Calculated properties

Compound	Symmetry	Theory	Result
YMnGa6	P4/mmm	DFT-r2SCAN	Y 4d orbital occupancy per atom 2.0; yttrium 4d band centre (filled states only, Fermi level at zero) -2.81 eV; Mn 3d orbital occupancy per atom 5.7; manganese 3d band centre (filled states only, Fermi level at zero) -2.84 eV; Ga 4s orbital occupancy per atom 1.0; gallium 4s band centre (filled states only, Fermi level at zero) -6.90 eV
GaSb3(PO4)6	R3	DFT-r2SCAN	Sb 5p orbital occupancy per atom 1.1; barycentre of the filled part of the Sb 5p band referenced to the valence band edge Ev -6.89 eV; P 3p orbital occupancy per atom 1.1; barycentre of the filled part of the P 3p band referenced to the valence band edge Ev -5.30 eV; O 2p orbital occupancy per atom 5.0; barycentre of the filled part of the O 2p band referenced to the valence band edge Ev -2.92 eV
monoclinic RhSbTe	P21/c	DFT-r2SCAN	Te 5s orbital occupancy per atom 1.8; tellurium 5s band centre (filled states only, Fermi level at zero) -12.11 eV; Te 5p orbital occupancy per atom 4.1; tellurium 5p band centre (filled states only, Fermi level at zero) -3.84 eV
orthorhombic Ba3TeO4Br2	Amm2	r²SCAN+rVV10	Br 4p orbital occupancy per atom 5.8; barycentre of the filled part of the Br 4p band referenced to the valence band edge Ev -2.17 eV; O 2p orbital occupancy per atom 5.2; barycentre of the filled part of the O 2p band referenced to the valence band edge Ev -1.82 eV
cubic BiGa4As3	P-43m	r²SCAN+rVV10	Ga 4s orbital occupancy per atom 1.1; gallium 4s band centre (filled states only, Fermi level at zero) -7.04 eV; Ga 4p orbital occupancy per atom 1.9; Bi 6s orbital occupancy per atom 1.5; bismuth 6s band centre (filled states only, Fermi level at zero) -11.03 eV; Bi 6p orbital occupancy per atom 3.3
trigonal Ba2CN2F2	P-3m1	DFT-r2SCAN	Ba 5p orbital occupancy per atom 5.9; barycentre of the filled part of the Ba 5p band referenced to the valence band edge Ev -11.16 eV; C 2p orbital occupancy per atom 2.0; barycentre of the filled part of the C 2p band referenced to the valence band edge Ev -4.03 eV; N 2p orbital occupancy per atom 4.2; barycentre of the filled part of the N 2p band referenced to the valence band edge Ev -2.28 eV
tetragonal AlZnCu2Pt2Ti2	P-4m2	DFT-r2SCAN	Ti 3d orbital occupancy per atom 3.0; titanium 3d band centre (filled states only, Fermi level at zero) -2.32 eV; Pt 5d orbital occupancy per atom 9.0; platinum 5d band centre (filled states only, Fermi level at zero) -4.24 eV; Cu 3d orbital occupancy per atom 9.7; copper 3d band centre (filled states only, Fermi level at zero) -3.27 eV
orthorhombic Hf3PN6	Cmc21	DFT-r2SCAN	Hf 5d orbital occupancy per atom 1.9; hafnium 5d band centre (filled states only, Fermi level at zero) -3.50 eV; P 3p orbital occupancy per atom 1.1; phosphorus 3p band centre (filled states only, Fermi level at zero) -5.37 eV; N 2p orbital occupancy per atom 4.2; nitrogen 2p band centre (filled states only, Fermi level at zero) -2.93 eV
monoclinic CrBrCl2	C2/m	r²SCAN+U+rVV10	Cr 3d orbital occupancy per atom 4.5; barycentre of the filled part of the Cr 3d band referenced to the valence band edge Ev -2.37 eV; Br 4p orbital occupancy per atom 5.3; barycentre of the filled part of the Br 4p band referenced to the valence band edge Ev -1.85 eV; Cl 3p orbital occupancy per atom 5.4; barycentre of the filled part of the Cl 3p band referenced to the valence band edge Ev -2.60 eV
cubic NiCoTiGe	F-43m	DFT-r2SCAN	Ti 3d orbital occupancy per atom 3.0; titanium 3d band centre (filled states only, Fermi level at zero) -2.84 eV; Co 3d orbital occupancy per atom 7.9; cobalt 3d band centre (filled states only, Fermi level at zero) -2.68 eV; Ni 3d orbital occupancy per atom 8.9; nickel 3d band centre (filled states only, Fermi level at zero) -2.68 eV
Ti2W	P-3m1	DFT-r2SCAN	Ti 3d orbital occupancy per atom 2.9; titanium 3d band centre (filled states only, Fermi level at zero) -1.32 eV; W 5d orbital occupancy per atom 5.2; tungsten 5d band centre (filled states only, Fermi level at zero) -1.70 eV
YCuAl3	Pnma	DFT-r2SCAN	Y 4d orbital occupancy per atom 2.3; yttrium 4d band centre (filled states only, Fermi level at zero) -2.10 eV; Cu 3d orbital occupancy per atom 9.7; copper 3d band centre (filled states only, Fermi level at zero) -4.34 eV; Al 3p orbital occupancy per atom 2.3; aluminum 3p band centre (filled states only, Fermi level at zero) -3.49 eV
tetragonal ReCa4N5	I4	DFT-r2SCAN	Re 5d orbital occupancy per atom 4.3; barycentre of the filled part of the Re 5d band referenced to the valence band edge Ev -4.28 eV; N 2p orbital occupancy per atom 4.5; barycentre of the filled part of the N 2p band referenced to the valence band edge Ev -1.93 eV
tetragonal Ta4GeB	P4/mcc	DFT-r2SCAN	B 2p orbital occupancy per atom 2.6; boron 2p band centre (filled states only, Fermi level at zero) -3.79 eV
tetragonal MnRb2SbF6	I4/mmm	r²SCAN+U	Rb 4p orbital occupancy per atom 6.0; barycentre of the filled part of the Rb 4p band referenced to the valence band edge Ev -11.30 eV; Mn 3d orbital occupancy per atom 5.1; barycentre of the filled part of the Mn 3d band referenced to the valence band edge Ev -2.73 eV; Sb 5s orbital occupancy per atom 1.8; barycentre of the filled part of the Sb 5s band referenced to the valence band edge Ev -7.47 eV
monoclinic ZrPu2Tl3Te6	C2/m	r²SCAN+rVV10	Tl 6s orbital occupancy per atom 1.9; barycentre of the filled part of the Tl 6s band referenced to the valence band edge Ev -5.58 eV; Tl 6p orbital occupancy per atom 1.0; Pu 6d orbital occupancy per atom 2.0; Pu 5f orbital occupancy per atom 5.5; barycentre of the filled part of the Pu 5f band referenced to the valence band edge Ev -0.91 eV
tetragonal Au5KCs4	P4/mmm	DFT-r2SCAN	Cs 5p orbital occupancy per atom 6.0; barycentre of the filled part of the Cs 5p band referenced to the valence band edge Ev -9.12 eV; K 3p orbital occupancy per atom 6.0; barycentre of the filled part of the K 3p band referenced to the valence band edge Ev -14.21 eV; Au 5d orbital occupancy per atom 9.9; barycentre of the filled part of the Au 5d band referenced to the valence band edge Ev -2.70 eV
orthorhombic TiHfAs2Te2	Imm2	DFT-r2SCAN	Hf 5d orbital occupancy per atom 3.1; hafnium 5d band centre (filled states only, Fermi level at zero) -2.91 eV; Ti 3d orbital occupancy per atom 2.9; titanium 3d band centre (filled states only, Fermi level at zero) -1.94 eV; As 4s orbital occupancy per atom 1.7; arsenic 4s band centre (filled states only, Fermi level at zero) -11.00 eV
monoclinic Eu2BaF8	C2/m	DFT-r2SCAN	F 2p orbital occupancy per atom 5.6; barycentre of the filled part of the F 2p band referenced to the valence band edge Ev -2.54 eV
Zr4Co2AsP	Pm	DFT-r2SCAN	Zr 4d orbital occupancy per atom 3.1; zirconium 4d band centre (filled states only, Fermi level at zero) -2.08 eV; Co 3d orbital occupancy per atom 7.8; cobalt 3d band centre (filled states only, Fermi level at zero) -1.96 eV; As 4s orbital occupancy per atom 1.5; arsenic 4s band centre (filled states only, Fermi level at zero) -11.98 eV
orthorhombic W2Gd2O9	Cmcm	DFT-r2SCAN	Gd 5d orbital occupancy per atom 1.1; barycentre of the filled part of the Gd 5d band referenced to the valence band edge Ev -2.58 eV; Gd 4f orbital occupancy per atom 7.1; barycentre of the filled part of the Gd 4f band referenced to the valence band edge Ev -2.37 eV; W 5d orbital occupancy per atom 3.0; barycentre of the filled part of the W 5d band referenced to the valence band edge Ev -4.66 eV
monoclinic C17H17ClIN3O	Cc	r²SCAN+rVV10	N 2p orbital occupancy per atom 2.5; barycentre of the filled part of the N 2p band referenced to the valence band edge Ev -5.94 eV; I 5p orbital occupancy per atom 5.8; barycentre of the filled part of the I 5p band referenced to the valence band edge Ev -0.10 eV; Cl 3p orbital occupancy per atom 5.1; barycentre of the filled part of the Cl 3p band referenced to the valence band edge Ev -3.43 eV
trigonal Re2Ba3LiO9	P-3m1	DFT-r2SCAN	Ba 5p orbital occupancy per atom 5.9; barium 5p band centre (filled states only, Fermi level at zero) -12.69 eV; Re 5d orbital occupancy per atom 4.2; rhenium 5d band centre (filled states only, Fermi level at zero) -5.53 eV; O 2p orbital occupancy per atom 5.0; oxygen 2p band centre (filled states only, Fermi level at zero) -4.58 eV
triclinic C22H20Br2N4O6S2	P-1	r²SCAN+rVV10	C 2p orbital occupancy per atom 2.8; barycentre of the filled part of the C 2p band referenced to the valence band edge Ev -5.04 eV; H 1s orbital occupancy per atom 0.6; barycentre of the filled part of the H 1s band referenced to the valence band edge Ev -6.42 eV; O 2p orbital occupancy per atom 4.7; barycentre of the filled part of the O 2p band referenced to the valence band edge Ev -3.38 eV